K3NaCu4Se4 in P-3m1 (gap: HSE06, wavelength: 589, thickness: 500) was studied in r²SCAN with spin-orbit coupling, by independent particles and with the shift to HSE06's gap, at long wavelengths, where its independent-particle refractive index with SOC in the long-wavelength limit equals 2.44 and its static birefringence Δn (IPA, with SOC) equals 0.560.